We ran PBEsol+DMFT on VMoSe3Te (Cm) and found that its largest lasting moment of a d shell in the paramagnet is 0.237 μB, its largest instantaneous moment of a d shell is 1.827 μB and its mass enhancement of the quasiparticles is 1.185.
When Mn2Co4GeSb (P4/mmm) is calculated with PBEsol+DMFT, the largest lasting moment of a d shell in the paramagnet is 3.511 μB and the largest instantaneous moment of a d shell is 3.660 μB.
We ran PBEsol+DMFT on Mn3Ge (P6_3/mmc) and found that its largest lasting moment of a d shell in the paramagnet is 1.545 μB, its largest instantaneous moment of a d shell is 2.429 μB and its mass enhancement of the quasiparticles is 3.591.
We ran PBEsol+DMFT on Ta3MnFe2 (P4/mmm) and found that its largest lasting moment of a d shell in the paramagnet is 0.777 μB, its largest instantaneous moment of a d shell is 1.823 μB and its mass enhancement of the quasiparticles is 2.014.